With PBEsol, we obtain for AgAlS₂ in Pna2₁ a mean electron effective mass of 0.21 electron masses.

With r²SCAN, we obtain for monoclinic Ga2S3 in Cc (+1.12% shear strain between [001] and [010]) (remark: doubtful) a hole mass (harmonic mean over directions) of 0.882 m_e.

With r2SCAN0, we obtain for K₃ScF₆ in I4/m a computed smallest direct gap of 9.928 eV.

Calculations on La4Sn2O in I4/mmm with PBEsol yield a volume of 28.6 Å³ per atom.